crystal & space group & theory & remark & result \\
\hline
Ag8ZnGa2 & C2/m & r²SCAN & - & absorption of a small sphere in water (400 to 700 nm) 18 μm²/μm³; absorption of a small sphere in water (700 to 1350 nm) 2.1 μm²/μm³ \\
Zn$_{2}$GeSiAs$_{4}$ & I$\bar{4}$2m & r²SCAN & - & field gradient Vzz (Zn) -1.17 ×10²¹ V/m²; field gradient's asymmetry (Zn) 0.00; quadrupole coupling size (Zn) 3.46 MHz; highest NQR line (Zn) 1.04 MHz; field gradient Vzz (Ge) 0.73 ×10²¹ V/m²; field gradient's asymmetry (Ge) 0.00 \\
CaB$_{2}$C$_{2}$ & I4/mcm & GW (G₀W₀@r2SCAN) & - & calculated least direct gap 1.62 eV; quasiparticle weight at valence top 0.75; quasiparticle weight at conduction bottom 0.77 \\
C8H16Cl2N4O2 & P21 & r2SCAN+rVV10 shifted to the HSE06 gap & - & refractive index at 589 nm (along b) 1.60; refractive index at 589 nm (at 20° from c) 1.72; refractive index at 589 nm (at 17° from a) 1.73 \\
Ca$_{4}$Mg$_{3}$FeSi$_{8}$O$_{24}$ & P1 & r2SCAN+U & - & electron density of states mass 6.0 m_e; effective density of conduction states at 300 K 3.7e+20 per cm³; distance to the next conduction band of its spin 0.02 eV; distance to the conduction bottom of the other spin 0.00 eV; hole density of states mass 14 m_e; effective density of valence states at 300 K 1.2e+21 per cm³ \\
YAuSi$_{2}$ & Cmcm & r²SCAN & - & plasma frequency 4.33 eV; rms Fermi velocity 7.12 ×10⁵ m/s; resistivity times mean free path 19.6 ×10⁻¹⁶ Ω m²; lowest plasma frequency 4.02 eV; highest plasma frequency 4.77 eV; resistivity times mean free path along best axis 17.6 ×10⁻¹⁶ Ω m² \\
FrLiMgS2 & I-4m2 & r2SCAN+rVV10 & - & mean Bader basin volume (Fr) 39.9 Å³; mean Bader basin volume (Li) 3.5 Å³; mean Bader basin volume (Mg) 6.2 Å³; mean Bader basin volume (S) 37.9 Å³ \\
Cs3Rh2O4 & Cmcm & HSE06 & - & calculated least direct gap 1.47 eV \\
Ho$_{4}$Zr$_{3}$O$_{12}$ & P$\bar{1}$ & r2SCAN shifted to the HSE06 gap & 4f levels left out & onset of direct absorption at 1 per μm 5.99 eV; calculated onset above band gap 0.16 eV; onset of direct absorption at 10 per μm 6.33 eV; direct absorption at 589 nm 0.00 per μm; efficiency of an ideal solar cell 0.5 μm thick by direct absorption 0.0 % \\
SbO(SO$_{4}$) & P$\bar{1}$ & r²SCAN & - & mean electron effective mass 0.55 m_e \\
KBaYBr$_{6}$ & P$\bar{3}$1c & r2SCAN + SOC & - & valence spin splitting 0.00 meV; valence spin splitting coefficient α 0.00 eV Å; conduction spin splitting 0.00 meV; conduction spin splitting coefficient α 0.00 eV Å \\
Sr$_{2}$PdPtSn$_{4}$ & Amm2 & r²SCAN & - & electrons per atom (filled shells, Sn 5p) 3.0; band centre from the Fermi level (filled shells, Sn 5p) -2.92 eV \\
YAg$_{2}$SnSe$_{4}$ & P2/m & r²SCAN & - & colour CIELAB (L*) 60; colour CIELAB (a*) 6; colour CIELAB (b*) -7; colour CIELAB (C*) 10 \\
CaZnBi$_{2}$ & P4/nmm & r2SCAN+rVV10 & - & absorption of a small sphere in water (400 to 700 nm) 8.7 μm²/μm³; absorption of a small sphere in water (700 to 1350 nm) 7.7 μm²/μm³ \\
LiCrGeS3 & P21/m & r2SCAN+rVV10 & - & energy above hull 17 meV/atom; cohesive energy 4.07 eV/atom; density 3.54 g/cm³ \\
La5Pd6In11 & Cmmm & r²SCAN & - & formation energy -0.8 eV/atom \\